First-principles data

* WNi2 [Immm], (001) in-plane biaxial strain of +2%, no out-of-plane cell relaxation: r2SCAN theoretical electronic band gap 0.00 eV
* SrAl4O7 [C2/c], (001) in-plane biaxial strain of +2%, no out-of-plane cell relaxation: HSE06 theoretical lowest direct band-gap energy E_dir 5.227 eV [experiment: SrAl4O7 (C2/c): optical gap = 5.11 eV (powder, doped with 15% Dy3+, combustion synthesis, UV absorption)]
* WC-type ZrS [P-6m2], +2% biaxial strain in the (10-10) plane: PBEsol DOS near E_F (about ±0.2 eV) 0.110 states/eV per atom, strain energy E_s 11.87 meV/atom, mean in-plane normal stress in the tension-positive convention 5.511 GPa
* Mg3N2 [R-3c], ε_[0001] = -1%, uniaxial: PET-MAD-S 1.6+D3(BJ) (machine-learned potential) strain energy E_s 0.666 meV/atom, uniaxial stress (tension positive) -1.793 GPa
* c-In2O3: HSE06 theoretical electronic band gap 2.61 eV [experiment: band gap = 2.8 eV (indirect)]
* La5YAu4Ga2 [I4mm]: PBEsol (remark: doubtful: the average over energy may be far from the value at the Fermi level itself, and can even change the other way) DOS near E_F (about ±0.4 eV) 0.829 states/eV per atom
* MgZn4SeTe4 [R3m]: HSE06 crystallographic density D_x 5.064 g/cc, avg. NN distance r_NN 2.618 Å, a-axis length 4.322 Å, c 53.22 Å, mean bond length between the Mg site and its 4 nearest neighbours 2.744 Å
* α-Ta, (111)-plane biaxial strain: -0.5%: EAM (force field) strain energy E_s 0.886 meV/atom, mean in-plane normal stress in the tension-positive convention -1.574 GPa
* Li2HfP2 [P-3m1]: r2SCAN lowest Γ-point phonon frequency excluding acoustic modes (imaginary reported as negative) 148.1 1/cm
* Cu2HgPbSSe3 [Cm]: PET-MAD-S 1.6 (machine-learned potential) polycrystalline shear modulus in the Voigt-Reuss-Hill approximation 16.36 GPa, VRH-averaged elastic modulus E 44.79 GPa, polycrystalline Poisson's ratio ν (Hill average) 0.368, v_L (polycrystal) 3.410 km/s, S-wave velocity of the polycrystalline material 1.557 km/s, Debye temperature from elastic wave velocities 179.3 K
* CdHfAs2 [R-3m]: SevenNet-l3i5 (machine-learned potential) mean atomic volume 22.1 Å³ per atom
* HfAu2CuZn2 [C2/m]: SevenNet-l3i5 (machine-learned potential) ω_max(Γ) of the simulation cell 192.4 1/cm
* Y2PdGe [Amm2]: OFR2 DOS near E_F (about ±0.2 eV) 0.475 states/eV per atom, average band velocity magnitude at E_F 3.506 10⁵ m/s
* Hf4CN3 [I4/mmm]: PET-OMat-S (machine-learned potential) heat of formation -1.65 eV per atom
* InAl2Se3 [C2/m]: r2SCAN+D3(BJ) CBM effective mass 0.32 m_0
* RbAgF2 [R-3m]: LDA (remark: doubtful) hole eff. mass (directional harmonic avg.) 3.712 m_0
* TaVAsP [Imm2]: HISS DOS near E_F (about ±0.2 eV) 0.143 states/eV per atom
* In3Al3As4Sb2 [Cm]: r2SCAN mean separation ⟨d⟩ between indium and its 4 closest neighbors 2.680 Å
* AuLi4 [I4/mmm], on the lattice of AuMg4: LDA DOS near E_F (about ±0.2 eV) 0.398 states/eV per atom
* Zr2Nb2CN [P3m1]: RPA@r2SCAN heat of formation -0.83 eV per atom
* SrCu2GaSn [Imm2]: PBEsol Debye temperature from elastic wave velocities 264.8 K
* TiAlAg2 [Cmcm]: r2SCAN crystallographic density D_x 7.272 g/cc, avg. NN distance r_NN 2.797 Å, a-axis length 5.702 Å, b-axis length 10.25 Å, c 4.541 Å, mean separation ⟨d⟩ between silver and its 12 closest neighbors 2.865 Å
* NaSr2AcTe2Se2 [P2/m]: LDA heat of formation -1.71 eV per atom
* Ru2IrAg [Pmmm]: r2SCAN-L DOS near E_F (about ±0.2 eV) 1.211 states/eV per atom, average band velocity magnitude at E_F 3.298 10⁵ m/s
* InGeSbI6 [P312]: r2SCAN+SOC heat of formation -0.51 eV per atom
* LiHg2AlSe4 [I-4]: HSE06 theoretical lowest direct band-gap energy E_dir 1.833 eV
* Fr4Na4Te3Se [I4mm], +3% [110] uniaxial strain, lateral dimensions fixed: r2SCAN lowest Γ-point phonon frequency excluding acoustic modes (imaginary reported as negative) 26.11 1/cm
* LiAuO2 [Cmcm]: r2SCAN heat of formation -0.84 eV per atom
* ZrTiGeS6 [P3m1]: PBEsol (remark: doubtful: the gap is so narrow that the bands may be crossed or inverted) theoretical lowest direct band-gap energy E_dir 0.496 eV
* BaCaS2 [R-3m], +0.8% biaxial strain in the (0001) plane: DD-r2SCANH theoretical lowest direct band-gap energy E_dir 4.306 eV
* antifluorite Mg2C, (110) in-plane biaxial strain of +2.25%, no out-of-plane cell relaxation: AK13 theoretical electronic band gap 1.14 eV
* Fe4Sn3 [I4/mmm]: BLYP net spin moment 1.34 μB per atom